1. cubic (B1) Al$_{0.67}$Sc$_{0.33}$N with 2.08% cation-site Si and 2.08% anion-site C substitution, σ = 0, single SQS configuration, Al$_{31}$Sc$_{16}$SiCN$_{47}$: LDA (remark: the same calculation in r2SCAN+rVV10 missed its lab check) energy relative to the wurtzite phase 27.1 meV per formula unit
2. zinc blende AlN with P on 2.08% of the anion sites, no applied stress or strain, modeled with an Al$_{48}$PN$_{47}$ cell: HSE06 on r²SCAN+rVV10 geometries (remark: not checked against measurements) energy relative to the wurtzite phase 49.1 meV per formula unit
3. layered hexagonal (held flat) Al0.67Sc0.33N with P on 4.17% of the anion sites, stress-free, one quasi-random Al32Sc16P2N46 cell: LDA (remark: not checked against measurements) energy relative to the wurtzite phase 99.7 meV per formula unit
4. layered hexagonal (held flat) AlN with Be on 8.33% of the cation sites and Sn on 8.33% of the cation sites, stress-free, one quasi-random Al40Be4Sn4N48 cell: r2SCAN (remark: not checked against measurements) energy relative to the wurtzite phase 262.1 meV per formula unit
5. zinc blende AlN with Mg on 8.33% of the cation sites and Ge on 8.33% of the cation sites, stress-free, one quasi-random Al40Mg4Ge4N48 cell: HSE06 on r²SCAN+rVV10 geometries (remark: not checked against measurements) energy relative to the wurtzite phase 31.4 meV per formula unit
6. rock salt GaN with Zn on 12.5% of the cation sites and W on 4.17% of the cation sites, stress-free, one quasi-random Ga40Zn6W2N48 cell: HSE06 on r²SCAN+rVV10 geometries (remark: the same calculation in r2SCAN+rVV10 missed its lab check) energy relative to the wurtzite phase 793.7 meV per formula unit
7. rock-salt ZnO co-doped with 4.17 at.% Li and 4.17 at.% Al (cation basis), σ = 0, single SQS configuration, Zn$_{44}$Li$_{2}$Al$_{2}$O$_{48}$: HSE06 on r²SCAN+rVV10 geometries (remark: the same calculation in r2SCAN+rVV10 missed its lab check) energy relative to the wurtzite phase 236.0 meV per formula unit
8. zinc blende GaN with Be on 8.33% of the cation sites and Ge on 8.33% of the cation sites, stress-free, one quasi-random Ga40Be4Ge4N48 cell: r2SCAN (remark: not checked against measurements) energy relative to the wurtzite phase -5.8 meV per formula unit
9. zinc blende AlN with Zn on 25% of the cation sites and Mo on 8.33% of the cation sites, stress-free, one quasi-random Al32Zn12Mo4N48 cell: LDA (remark: not checked against measurements; an electronic state is unsure; a structure has almost no gap, so the k-mesh may be too coarse) energy relative to the wurtzite phase -29.1 meV per formula unit
10. Ca+Ti co-substituted Al$_{0.67}$Sc$_{0.33}$N in the zinc blende structure (cation site fractions: Ca 2.08%, Ti 2.08%), σ = 0, single SQS configuration, Al$_{30}$Sc$_{16}$TiCaN$_{48}$: PBEsol (remark: not checked against measurements) energy relative to the wurtzite phase 114.3 meV per formula unit
11. Ca+Ge co-substituted GaN in the zinc blende structure (cation site fractions: Ca 12.5%, Ge 12.5%), σ = 0, single SQS configuration, Ga$_{36}$Ca$_{6}$Ge$_{6}$N$_{48}$: HSE06 on r²SCAN+rVV10 geometries (remark: not checked against measurements) energy relative to the wurtzite phase 7.3 meV per formula unit
12. zinc blende Al0.67Sc0.33N with C on 4.17% of the anion sites and O on 4.17% of the anion sites, σ = 0, single SQS configuration, Al$_{32}$Sc$_{16}$C$_{2}$N$_{44}$O$_{2}$: r²SCAN+rVV10 (remark: not checked against measurements) energy relative to the wurtzite phase 122.7 meV per formula unit
13. Mg-doped zinc-blende BeO (8.33% of cations replaced), σ = 0, single SQS configuration, Be$_{44}$Mg$_{4}$O$_{48}$: r2SCAN (remark: not checked against measurements) energy relative to the wurtzite phase 22.5 meV per formula unit
14. zinc blende AlN with Mg on 8.33% of the cation sites and Sn on 8.33% of the cation sites, stress-free, one quasi-random Al40Mg4Sn4N48 cell: PBEsol (remark: not checked against measurements) energy relative to the wurtzite phase 28.1 meV per formula unit
15. ZnO:Na,Y (8.33 and 8.33 cat%, respectively), layered hexagonal structure with the layers fixed flat, σ = 0, single SQS configuration, Zn$_{40}$Na$_{4}$Y$_{4}$O$_{48}$: r²SCAN+rVV10 (remark: not checked against measurements) energy relative to the wurtzite phase 60.8 meV per formula unit
16. Ga+Y co-substituted AlN in the zinc blende structure (cation site fractions: Ga 4.17%, Y 4.17%), σ = 0, single SQS configuration, Al$_{44}$Ga$_{2}$Y$_{2}$N$_{48}$: PBEsol (remark: not checked against measurements) energy relative to the wurtzite phase 47.6 meV per formula unit